crystal & symmetry & case & functional & remark & result \\
\hline
HfO₄Si & I4₁/amd, #141 & manganese on the hafnium site (Mn_Hf), charge +2, spin 5/2, about Cs symmetry, nucleus: O with 1 Si at 1.64 Å and 1 Hf at 2.15 Å, 2.83 Å from the atom with the most spin, mean of 2 alike & r2SCAN on HSE06 geometries & - & eQV_zz/h at the ¹⁷O nucleus -8.63 MHz; Voronoi spin population of the atom 0.576 electrons \\
otherwise H-terminated C(111) diamond surface & - & reaction PH2* → PH* + H* (decomposition of an adsorbed fragment; the group's H moves to a surface C atom that is two bonds from its site) at two neighbouring top atoms (C-PH2 and bare C), computational cell spanning 0.88 nm^2 & HSE06-D3(BJ)//r2SCAN+rVV10 with a CCSD(T) cluster correction & r2SCAN+rVV10 missed its lab check on barriers & activation energy 0.42 eV; activation energy of the backward reaction 1.36 eV \\
near-interfacial V_O in an amorphous La₂O₃/HfO₂ bilayer, both layers amorphous & - & 5.2 Å from interface 2 in a-HfO₂, coordinated by 3 Hf & TASK & one site in one model; includes a wider rearrangement of the stack; not converged with the cell's size; a lower structure may be missing; the same calculation in HSE06 missed its lab check & U_eff (q = +1) -0.52 eV \\
zincblende AlP & F-43m, #216 & lithium in an interstitial position (Liᵢ) & HSE06 + a hydrogenic model with r2SCAN's band mass & a lower state may be missing; this method missed its lab check & trap level E_t − E_v (0/1+) 2.23 eV; trap depth E_c − E_t (0/1+) 0.05 eV \\
Ni(CO)4 adsorbed on Ni-terminated δ-Ni2Si(100) (axes b < a < c) precovered with 22.9 Ni per nm² & - & 1.05 nm² cell & optB88-vdW//rev-vdW-DF2 & the same calculation in rev-vdW-DF2 missed its lab check on clean surfaces; it may split as it lands & adsorbate binding energy (negative = attractive) -2.87 eV \\
Al₃Ni₂ & P-3m1, #164 & free-standing wire, 1.19 nm across and running along [0001],, 40 atoms/cell, cell formula Al₂₄Ni₁₆ & PBEsol on rescaled r2SCAN geometries & - & N(E_F) 0.502 states/(eV atom) \\
gas-phase dissociative ionization e⁻ + Zr(NMe2)3(O2CH) → Zr(NMe2)2(O2CH)⁺ + NMe2 + 2 e⁻ & - & - & r2SCAN-D4//ωB97X-D3(BJ) & not checked against measurements & thermodynamic threshold (T = 0 K) 8.75 eV \\
MoSi₂ & I4/mmm, #139 & bound Cl–vacancy pair, with the vacancy on the Si site,, Cl coordination: 5 Mo + 9 Si, incl. E_f of the Si vacancy, μ_Cl from Cl₂(g), μ_Si from elemental Si & DFT-r2SCAN & not checked against measurements; vacancy energies converge slowly with the cell's size in this crystal & heat of solution without zero-point correction 3.70 eV; solution energy E_sol including zero-point energy 3.73 eV \\
ZrAl3 & I4/mmm & D023 structure, in shear on (001) along [010], other stresses relaxed & DFT-r2SCAN & - & true shear stress τ at γ = 1.4% 1.30 GPa; true shear stress τ at γ = 3.5% 3.23 GPa; true shear stress τ at γ = 7% 6.31 GPa; true shear stress τ at γ = 10.5% 9.05 GPa; true shear stress τ at γ = 14% 11.2 GPa; true shear stress τ at γ = 17.5% 12.8 GPa \\
fluorinated (110) surface of rutile SnO₂ bearing 9.3 F atoms per nm² & - & reaction Sn* + 4 F* + 4 SiH4(g) → Sn vacancy + SnH4(g) + 4 SiH3F(g) at a top Sn atom (originally bonded to 5 O and 1 F), in-plane supercell area: 1.29 nm2 & r2SCAN+rVV10 & this method missed its lab check on which materials etch; sensitive to the slab's thickness; the last uptake includes an O atom's return to its site & overall reaction energy per removed atom 2.88 eV \\
Ir & Fm-3m, #225 & interstitial C paired with Mn substituting for Ir, supercell with 108 lattice sites & PBEsol on rescaled r2SCAN geometries & not checked against measurements; the functionals find different magnetic states; only an order of magnitude, with no vibrational entropy & base-10 logarithm of the mass-action constant for pair formation at 100 °C (dilute solution, concentrations per host atom) 5.9; base-10 logarithm of the mass-action constant for pair formation at 400 °C (dilute solution, concentrations per host atom) 3.6 \\
C on Se's site beside a vacancy of Se across the layer in free-standing monolayer 2H-MoSe2 & - & - & DFT-HSE06 & such values missed their lab check & trap level E_t − E_v (0/1+) -0.13 eV; trap depth E_c − E_t (0/1+) 2.10 eV; (+1/0) transition level referenced to vacuum -5.85 eV; trap level E_t − E_v (1-/0) 1.49 eV; trap depth E_c − E_t (1-/0) 0.49 eV; (0/-1) transition level referenced to vacuum -4.24 eV \\
wurtzite-type GaN with lithium substituted on 4.17% and niobium on 4.17% of the cation sites & - & zero external stress, single Ga₄₄Li₂Nb₂N₄₈ SQS cell, concerted ferroelectric switching via layered hexagonal geometry & DFT-PBEsol & not checked against measurements & ferroelectric switching barrier 362.9 meV per formula unit; ΔE(reversed − initial), same dopant site occupancy 2.6 meV per formula unit; P_s = ΔP/2 along the c axis 131.9 μC/cm2 \\
P_Mo at the metastable coincidence interface of tetragonal MoSi₂(110) with O-terminated α-quartz SiO₂(0001) & - & interfacial solute density of one atom per 1.59 nm², 9:7 surface cells in coincidence at 19°, SiO₂ side strained by 4.4% and 4% & DFT-r2SCAN & this method missed its lab check; an idealized interface, with no sites tried inside the SiO2; the partner has distorted; the clean interface may be only metastable; the host has moments that may be an artifact; the conductor would break within itself first; the fracture surfaces are metastable; the bare oxygen-rich face may have a lower form & Rice-Wang embrittlement energy per solute atom, signed negative for embrittlers and positive for cohesion enhancers, solute ending up on the MoSi₂ fracture surface -0.31 eV; change in Griffith work of interfacial separation due to the solute, per unit area, solute on the MoSi₂ free surface after cleavage -0.03 J m-2 \\
hexagonal GeO₂ & - & oxygen vacancy complexed with yttrium on the germanium site (V_O–Y_Ge), charge 0, spin 1/2, about C1 symmetry, nucleus: O with 2 Ge at 1.75 to 1.77 Å, 1.77 Å from the atom with the most spin & DFT-HSE06 & this charge is never the stable one & ¹⁷O HFC principal value A_ii (lowest in magnitude) -5.71 MHz; ¹⁷O principal hyperfine coupling constant (middle by magnitude) -6.80 MHz; oxygen-17 hyperfine interaction tensor eigenvalue farthest from zero -52.8 MHz; core-polarisation term of the isotropic ¹⁷O HFCC 12.4 MHz \\
Zr & P63/mmc & interstitial Fe & PBEsol on r2SCAN geometries & not checked against measurements & dissolution energy of Fe, referenced to bulk Fe 0.80 eV \\
one additional Ar atom incorporated in an amorphous Ti₃₅Al₁₅N₅₀ matrix & - & in one cell, at the most stable site, with nearby atoms N 2.80, Al 2.87, N 3.03, N 3.04, Al 3.06, N 3.09, Al 3.11, Ti 3.14, N 3.15, N 3.17, Ti 3.32, Ti 3.43, Ti 3.74, Ti 4.02 Å away & DFT-r2SCAN & a most stable site has a host atom moved to another place, and a lower one may have been missed; a learned potential made the glass & lowest of the three Ar vibrational frequencies with host atoms fixed 134 1/cm; frozen-host Ar vibrational frequency ν_2 (second of three in ascending order) 155 1/cm; argon vibrational wavenumber in the fixed host (highest of three modes) 202 1/cm \\
melt-quenched amorphous InGaZnO₄ (quench rate 270 K/ps) & - & H on metal at an O vacancy holding one H (charge -1; with two electrons trapped on metals) & HSE06 on r2SCAN geometries & such values missed their lab check, which had only other elements; a learned potential made the glass; most sites may ionize in a larger cell; some sites aren't minima in HSE06; some sites include a lasting rearrangement of the glass; most sites are probably less stable than at charge +1 & mean abs(C_Q) for ²H over 26 sites 0.069 MHz; unsigned quadrupolar coupling C_Q of the ²H nucleus, lowest value among 26 sites 0.040 MHz; max. absolute ²H QCC (C_Q, 26 sites) 0.103 MHz; ²H C_Q magnitude std. dev. (1σ, 26 sites) 0.018 MHz; magnitude of the ²H quadrupole coupling constant C_Q (e²qQ/h), mean of 4 sites bonded to 1 Ga and 1 Zn 0.071 MHz \\
ordered In₀.₂₅Al₀.₇₅As & P-43m, #215 & copper on the indium site (Cu_In), atomically ordered alloy & r2SCAN with HSE06 band edges & this method missed its lab check & lowest stable defect charge state -2 e \\
otherwise bare GaN(10-10) & - & reaction C2H5* + H* → C2H6(g) (recombinative desorption) at two top atoms that face each other across a trough (Ga-C2H5 and N-H), 1.32 nm² simulation cell & r2SCAN+rVV10 & - & d(C–H) at the TS (bond formed) 1.38 Å; d(Ga–C) at the TS (bond cleaved) 2.20 Å; d(N–H) at the TS (bond cleaved) 1.40 Å; lower limit of the transition-state imaginary frequency 1368 1/cm \\
reaction in which ClO⁻ in water oxidizes the silicon–silicon bond of the Si model cluster Si(SiH₃)₃-SiH₃ & - & extra explicit H2O: 3, etchant: 1 mol/L, reaction type: multistep oxidation & r2SCAN-D4/SMD//B3LYP-D4 & this method missed its lab check; only the oxidant's O transfer was searched, and its Cl transfer may be much faster & largest free energy barrier at 25 °C measured from the reactants or any preceding minimum 41.4 kJ mol⁻¹; log10 of the pseudo-first-order Eyring rate constant per bond in s⁻¹ at 25 °C and 1 mol/L etchant 5.5 \\
amorphous mixed oxide of indium, gallium and zinc in the atomic proportions 1:3:2 & - & Ga atom (neighbours O at 1.83, 1.83, 1.85 and 1.95 Å; nearest metal Ga at 2.95 Å; 2.27 Å from the defect) at interstitial H (charge +1; as a hydroxyl; nearest metals Ga at 2.3 Å, Zn at 2.4 Å, Zn at 2.5 Å, Zn at 2.7 Å and Ga at 2.9 Å) & DFT-r2SCAN & not checked against measurements; a learned potential made the glass; includes a lasting rearrangement of the glass; without the cell's charged background, about 0.2 eV higher per unit of positive charge; with the core hole its sign may differ & initial-state Ga 1s core-level binding energy shift relative to the Ga average in the defect-free film 0.58 eV; Ga 1s binding energy shift without final-state effects, relative to the same atom in the absence of the defect 0.36 eV \\
amorphous mixed oxide of indium, gallium and zinc in the atomic proportions 3:2:1 & - & O atom (bonded to 3 In; 3.50 Å from the defect) at interstitial H (charge -1; as H on metal; nearest metals In at 1.8 Å, In at 1.9 Å, In at 2.7 Å, In at 3.0 Å and Zn at 3.2 Å) & LAK on r2SCAN geometries & such values missed their lab check; a learned potential made the glass; usually not the lowest form at this charge & ¹⁷O quadrupolar coupling constant C_Q 2.53 MHz \\
CH₃C(O)CC(CH₃)O/CoSi₂(110) with mixed Co/Si termination & - & - & rev-vdW-DF2 & the surface itself rearranges & nearest-neighbour O_ads–Si_surf distance 1.69 Å; nearest-neighbour C_ads–Co_surf distance 1.97 Å; nearest-neighbour C_ads–Si_surf distance 1.92 Å; length of the longest C-C bond within the adsorbed species 1.52 Å; longest C–O bond in the adsorbed species 1.45 Å \\
Rh(C₂H₄)₂(acac) + SiH₂Cl₂ → Rh(SiH₂Cl)(C₂H₄)₂(acac)Cl (gas phase, oxidative addition) & - & acac: acetylacetonate & ωB97M-V//ωB97X-D3(BJ) & - & Eckart tunnelling correction κ for the highest-energy TS at 100 °C 1; Eckart tunnelling correction κ for the highest-energy TS at 200 °C 1; Eckart tunnelling correction κ for the highest-energy TS at 300 °C 1; Eckart tunnelling correction κ for the highest-energy TS at 400 °C 1 \\
conversion of the ring species cyclo[C(CH₂CH₃)CH₂CH₂CH₂CH₂]* to cyclo[C(CH₂CH₃)CH₂CH₂CH₂CH]* with release of H* onto Rh(100) & - & - & rev-vdW-DF2 & - & d_TS(C-H), breaking bond 1.45 Å; absolute value of the transition-state imaginary frequency, frozen slab 403 1/cm; net charge on the adsorbate at the saddle point (Bader partitioning) 0.03 e; ΔE_ZPE‡ for the forward reaction -0.10 eV \\
amorphous mixed oxide of indium, gallium and zinc in the atomic proportions 5:1:6 & - & O atom (bonded to 2 In and 1 Zn; 3.19 Å from the defect) at two interstitial H from a split H2 (charge 0; as one H on metal and a hydroxyl; the metals nearest to either H are Zn at 1.7 Å, Zn at 1.8 Å, In at 2.7 Å, Zn at 2.7 Å and Zn at 2.7 Å) & DFT-r2SCAN & such values missed their lab check; a learned potential made the glass & ¹⁷O quadrupolar coupling constant C_Q 4.55 MHz; electric-field-gradient (EFG) asymmetry η 0.64 \\
wurtzite InN & - & lanthanum on the indium site (La_In), defect charge q = 0, n_def = 1 × 10^20 cm^-3, orientation-averaged & HSE06 (partly with r2SCAN force constants) + T-matrix and Boltzmann transport & the same calculation in r2SCAN missed its lab check & κ_L (300 K, defect mass perturbation only) 120 W/mK; lattice thermal conductivity κ_L at 300 K including only the force-constant perturbation of the defect 82.9 W/mK \\
amorphous GaZnO_x (Ga/Zn = 1/2) & - & O atom (bonded to 1 Ga and 3 Zn; 3.46 Å from the defect) (the higher in coupling of 2 such) at an O vacancy holding two H (charge +2; as one H on metal and a hydroxyl; the missing O was bonded to 2 Ga and 1 Zn; nearest metals Ga at 1.9 Å, Ga at 1.9 Å, Ga at 2.9 Å, Zn at 3.0 Å and Zn at 3.3 Å) & HSE06 on r2SCAN geometries & such values missed their lab check; a learned potential made the glass & ¹⁷O quadrupolar coupling constant C_Q -2.26 MHz \\
zinc blende AlN with Be on 25% of the cation sites and Zr on 25% of the cation sites & - & stress-free, one quasi-random Al24Be12Zr12N48 cell & DFT-PBEsol & not checked against measurements & energy relative to the rock salt phase -27.2 meV per formula unit \\
Re atom dissolved interstitially in amorphous Ru₈₀P₂₀ & - & optimized from starting points in the largest free-volume pockets, avg. over sites & RPBE on r2SCAN geometries & the same calculation in r2SCAN missed its lab check; a learned potential made the glass; single hops understate the barrier to diffusion & lowest barrier for a single hop 1.15 eV \\
ZrO₂ with the monoclinic P21/c structure and dual cation substitution by Sc (12.5%) and W (6.25%) & - & zero external stress, random alloy modelled by one Zr₂₆Sc₄W₂O₆₄ SQS & DFT-PBEsol & not checked against measurements & mean electronic dielectric constant 5.43 \\